First-principles data

| Compound | Symmetry | System | Functional | Remark | Result |
|---|---|---|---|---|---|
| C3GePb4 | P-4m2, tetragonal | under biaxial strain of -2% in the (001) plane | PBEsol | doubtful | energy relative to the unstrained cell 5.163 meV/atom |
| BaBiPd2Sb | Pmm2, orthorhombic | under biaxial strain of -2.4% in the (001) plane | SevenNet-0 (machine-learned potential) | - | energy relative to the unstrained cell 5.817 meV/atom; mean in-plane stress, positive in tension -1.457 GPa |
| ordered Hf0.25Zr0.25Ti0.5O2 | C222, orthorhombic | [001] axis strained uniaxially by +1.2% | MACE-MPA-0 (machine-learned potential) | - | energy relative to the unstrained cell 0.878 meV/atom; uniaxial stress, positive in tension 1.769 GPa |
| vacancy-ordered double perovskite cesium platinum iodide | - | under biaxial strain of -2.4% in the (001) plane | SevenNet-l3i5+D3(BJ) (machine-learned potential) | - | energy relative to the unstrained cell 2.132 meV/atom; mean in-plane stress, positive in tension -0.372 GPa |
| ordered CdTe0.75Se0.25 | P-43m, cubic | under biaxial strain of -1.5% in the (111) plane | PBE+D3(BJ) | - | energy relative to the unstrained cell 3.208 meV/atom; mean in-plane stress, positive in tension -1.026 GPa |
| SiGe | Pmma | +1% biaxial strain in the (010) plane | PBEsol | - | energy relative to the unstrained cell 2.480 meV/atom; mean in-plane stress, positive in tension 1.812 GPa |
| carbon (C) | Fd-3m, cubic | +4.5% strain along the [001] axis, no transverse cell relaxation | PET-MAD-S 1.6 (machine-learned potential) | - | energy relative to the unstrained cell 35.00 meV/atom; uniaxial stress, positive in tension 43.96 GPa |
| T-phase silver niobate | - | under biaxial strain of +2% in the (001) plane | PBEsol | - | energy relative to the unstrained cell 9.640 meV/atom; mean in-plane stress, positive in tension 6.692 GPa |
| AlAs2In2Sb | Imm2, orthorhombic | +2.25% shear, axes [010] and [001] | PET-OMAD-S (machine-learned potential) | - | energy relative to the unstrained cell 1.498 meV/atom; shear stress 0.744 GPa |
| ordered CdSe0.2Te0.8 | R3m, rhombohedral | under biaxial strain of -2.4% in the (0001) plane | PET-OMat-S (machine-learned potential) | - | energy relative to the unstrained cell 8.810 meV/atom; mean in-plane stress, positive in tension -1.688 GPa |
| Sc2ZrAs2Se2 | Pmmm | +4.5% biaxial strain in the (010) plane, other dimensions held | PET-OMat-S (machine-learned potential) | - | energy relative to the unstrained cell 54.84 meV/atom; mean in-plane stress, positive in tension 7.503 GPa |
| Co2CuRu | Imm2, orthorhombic | [010] axis strained uniaxially by -4.5% | PBEsol | doubtful | energy relative to the unstrained cell 24.78 meV/atom |
| Fe4MnNi3Pt2 | Pm, monoclinic | [010] axis strained uniaxially by +1% | MACE-MPA-0 (machine-learned potential) | - | energy relative to the unstrained cell 0.812 meV/atom; uniaxial stress, positive in tension 2.003 GPa |
| ordered W0.25Mo0.75S1.25Se0.75 | Pm, monoclinic | [010] axis strained uniaxially by +1% | PET-OMat-S+D3(BJ) (machine-learned potential) | - | energy relative to the unstrained cell 1.059 meV/atom; uniaxial stress, positive in tension 1.795 GPa |
| Au2EuSn | Fm-3m, cubic | under biaxial strain of +2.4% in the (110) plane | MACE-MPA-0 (machine-learned potential) | - | energy relative to the unstrained cell 4.876 meV/atom; mean in-plane stress, positive in tension 1.328 GPa |
| ZrSn3S8 | C2/m | +1% uniaxial strain along [010], other dimensions held | MACE-MPA-0+D3(BJ) (machine-learned potential) | - | energy relative to the unstrained cell 1.042 meV/atom; uniaxial stress, positive in tension 1.453 GPa |